HSE06 predicts that a H interstitial in orthorhombic indium titanium oxide (In2TiO5) (Pnma) has a (1+/0) charge transition level above the VBM of 3.69 eV and a (1+/0) charge transition level below the CBM of 0.00 eV.
DD-RSH-CAM predicts that a S-site vacancy in monoclinic In2Se2S (C2/m) (remark: further charges may be stable; The perfect crystal gains by a distortion that a defect or a carrier set off in another calculation, so it is probably unstable at 0 K, and these numbers are for the undistorted form) has a (2+/0) charge transition level above the VBM of 1.31 eV and a (2+/0) charge transition level below the CBM of 1.05 eV.